Simulation summary

r²SCAN predicts that Co6CrGa5 (Cmmm, #65) has an atomic volume of 11.7 Å3/atom.